Simulation summary

According to r2SCAN+rVV10, a free-standing (011) film of 8 cation layers cut from polar orthorhombic (Pca21) HfO2 (polar axis c, at -1.5% biaxial strain, bare, faces named by its polarization as cut) (remark: not checked against measurements) has an in-plane stress along the 5.15 Å cell edge in the bulk crystal at the same strain (tensile positive) of -7.04 GPa, a σ_22 for bulk material strained to match the film (axis 2 in-plane and perpendicular to the 5.15 Å cell edge, tension positive) of -5.90 GPa and a magnitude of σ_xy in the identically strained bulk (x along the 5.15 Å cell edge, y in-plane) of 0.01 GPa.